Calculated properties

wurtzite-type AlN with magnesium substituted on 16.7% and tantalum on 8.33% of the cation sites, biaxially strained (-1%) (0001) film, single Al$_{36}$Mg$_{8}$Ta$_{4}$N$_{48}$ SQS, coherent polarization reversal through the layered hexagonal phase
functional: DFT-LDA
remark: the same calculation in r2SCAN+rVV10 missed its lab check; real films switch at far lower fields
forward intrinsic coercive field (maximum-slope estimate from the switching path): 33.0 MV/cm
homogeneous-switching coercive field from the path's steepest slope, backward: 31.4 MV/cm

PhSH adsorbed on bare TiN(100), 0.86 intact molecules per nm²
functional: r2SCAN+rVV10
shortest S-Ti bond length between adsorbate and surface: 2.71 Å

low-density a-InGaZnO$_{4}$ (ρ = 5.24 g/cm³), O atom (neighbours Ga at 1.94 Å (which has 5 O), In at 2.16 Å (6 O), In at 2.20 Å (4 O), In at 2.21 Å (5 O); 3.19 Å from the defect) at an O vacancy holding one H (charge 0; as H on metal; the missing O was bonded to 1 In, 1 Ga and 1 Zn; nearest metals Ga at 1.9 Å, Zn at 2.3 Å, In at 2.3 Å, Zn at 2.7 Å and In at 3.2 Å)
functional: r²SCAN
remark: not checked against measurements; a learned potential made the glass; it may ionize in a larger cell; this form is never the stable one in HSE06
¹⁷O isotropic hfcc: -86.0 MHz
¹⁷O hyperfine tensor eigenvalue closest to zero: -77.0 MHz
principal ¹⁷O hyperfine coupling constant of intermediate magnitude: -77.0 MHz
¹⁷O HFC tensor principal value of greatest magnitude: -104 MHz

amorphous In-Ga-Zn oxide (In:Ga:Zn = 1:1:2), Zn atom (bonded to 3 O; to 4 O without the defect; 1.74 Å from the defect) at an O vacancy (charge 0; the missing O was bonded to 1 Ga and 3 Zn; nearest metals Ga at 1.4 Å, Zn at 1.7 Å, Zn at 2.0 Å, Zn at 2.2 Å and In at 2.9 Å)
functional: r²SCAN
remark: not checked against measurements; a learned potential made the glass; with the core hole its sign may differ
initial-state ΔBE(Zn 1s) vs. the Zn mean in the defect-free film: 0.41 eV
initial-state Zn 1s core-level shift (CLS) from the same atom's binding energy in the pristine structure: 0.72 eV

amorphous multicomponent oxide with In, Ga and Zn cations in a mole ratio of 4:2:3, In atom (neighbours O at 2.09, 2.12, 2.21, 2.23 and 2.26 Å; H at 2.04 Å; nearest metal Ga at 3.01 Å; 2.04 Å from the defect) at interstitial H (charge 0; as H on metal; nearest metals Zn at 1.8 Å, In at 2.0 Å, Zn at 3.1 Å, In at 3.1 Å and Zn at 3.1 Å)
functional: LAK on r2SCAN geometries
remark: a learned potential made the glass; the structure isn't a minimum in HSE06; the isotropic part lacks core polarization; this form is never the stable one in HSE06
a$_{iso}$(¹¹⁵In): -26.0 MHz
principal hyperfine parameter A$_{ii}$ of ¹¹⁵In (smallest in magnitude): 26.0 MHz
¹¹⁵In HFCC (intermediate-magnitude principal component): -49.0 MHz
largest-magnitude eigenvalue of the In-115 hyperfine matrix: -53.0 MHz

SiH$_{3}$ on Mo(110) with 3.6 preadsorbed Br atoms per nm², in-plane cell area 1.12 nm²
functional: rev-vdW-DF2
remark: this method missed its lab check on clean surfaces; an adsorbed state may be short-lived
reaction energy of formation from gaseous SiH$_{4}$ and gaseous H$_{2}$: -2.03 eV
change in adsorbate binding energy from the clean surface (positive = weakened, negative = strengthened): 0.08 eV

m-ZrO$_{2}$(010) with TiN(001) top and bottom electrodes and 5.5 additional O atoms per nm², O atom (bonded to 1 Ti at 1.93 Å and 2 Zr at 2.04 to 2.17 Å; 1.9 Å into the monoclinic ZrO2(010) from the electrode's outer plane) in a stack
functional: r2SCAN ΔSCF
remark: atoms' shifts narrowly missed their lab check; one small model of the interface; the shift's zero is unsure by a few tenths of an eV
O 1s CLS vs. mean BE in m-ZrO$_{2}$(010) at 3–5.5 Å from the metal: -0.43 eV

HfO$_{2}$:Pb (Pca2₁, 9.38% cation-site substitution, 4.69% of O sites vacant for charge balance), cell and ions relaxed to zero stress, single Hf$_{29}$Pb$_{3}$O$_{61}$ SQS cell
functional: r2SCAN+rVV10
average effective coordination number of Pb: 5.6
average length of bonds to Pb: 2.420 Å
average effective coordination number of Hf: 6.4
average length of bonds to Hf: 2.119 Å
average effective coordination number of O: 3.2
average length of bonds to O: 2.125 Å

I-loss channel forming GaFI⁻ in DEA to gaseous GaFI$_{2}$
functional: B2GP-PLYP-D3(BJ)//ωB97X-D3(BJ)
remark: not checked against measurements
reaction threshold energy from thermochemistry at 0 K: -0.14 eV

InMe3 adsorbed on bare cubic TaN(100), distorted, coverage 0.65 per nm², intact
functional: r2SCAN+rVV10
remark: this method missed its lab check; the thin slab distorts; the surface is metastable, as it has a lower form; at best metastable, as a reacted form is lower in r2SCAN+rVV10
adsorption energy E$_{ads}$ (negative = exothermic): -1.67 eV

Si, $\mathrm{Ag_{Si}}$–$\mathrm{H_{i}}$ pair, total magnetic moment 1 μB for q = -1 and 0 μB for q = -2
functional: HISS
remark: this level is far from its measurements; such values missed their lab check
E$_{abs}$ for electron photoemission to the conduction band from q = -2 (vertical): 0.17 eV
E$_{em}$ for hole capture at q = -2 (vertical, if radiative): 1.25 eV

adsorbate-free NiO(100), reaction Ni(CH3COO)2* + 2 H* (on O) → Ni vacancy holding 2 H + Ni(CH3COO)2(g) at a top Ni atom (originally bonded to 5 O), surface area of 1.38 nm² per cell
functional: rev-vdW-DF2//r2SCAN+rVV10
remark: not checked against measurements; a structure isn't fully relaxed; another spin state is close in energy
energy cost of releasing the etch product from the surface into the gas phase: 2.09 eV

amorphous SiO2 with 4.1 OH per nm², (1-ethyl-1,4-cyclohexadiene)(ethylbenzene)ruthenium adsorbed on a full inhibitor layer of butylphosphonic acid (bound by BuPO3H2 + OH* → PC4H10O3* + H2O; 3.4 per nm²), less one molecule per cell,, 1.45 nm² cell, gas at 10 Pa
functional: transition-state theory on rev-vdW-DF2//r2SCAN+rVV10
remark: not checked against measurements; one patch of a glass that a learned potential made; the slab has a lower form; with estimated vibrations
log10 of the equilibrium fractional coverage by the intact molecule at 250 °C, ignoring reactions: -7.5

layered hexagonal (held flat) AlN with B on 2.08% of the cation sites, stress-free, one quasi-random Al47BN48 cell
functional: GGA-PBEsol
remark: the same calculation in HSE06 missed its lab check
theoretical band-gap energy (counting any defect levels): 3.12 eV

SiH$_{2}$F on the mixed silicon/titanium-terminated Ti$_{5}$Si$_{3}$ (0001) surface
functional: rev-vdW-DF2
remark: the program warned about an electronic state
minimum adsorbate–surface Si–Ti distance: 2.50 Å
minimum adsorbate–surface H–Ti distance: 1.98 Å
intra-adsorbate F–Si bond length: 1.62 Å
intra-adsorbate Si–H bond length: 1.59 Å

Pca2_1 ZrO$_{2}$:Ge with 6.25% Ge on the cation sublattice and 3.12% uncompensated O vacancies on the O sublattice, at zero stress, single quasirandom Zr$_{30}$Ge$_{2}$O$_{62}$ supercell without domain walls, tensor axes: 1 long axis, 3 along P (P = 0 in fluorite)
functional: HSE
remark: not checked against measurements; functionals disagree widely
d$_{33}$: -1.8 pm/V
effective piezoelectric coefficient d33,f of a clamped film along c: -3.93 pm/V